Simulation summary

Within r²SCAN+rVV10, zinc tin antimonide (110) with a nickel monoaluminide (110) overlayer (remark: this method failed a lab check: work of separation) is found to have a work of separation W_sep of 1.58 J m⁻².
Ti on AlGaN2(000-1) was studied in r²SCAN with HSE06 band edges (remark: this method failed its lab check), where its n-type SBH equals 0.52 eV and its p-type SBH equals 3.67 eV.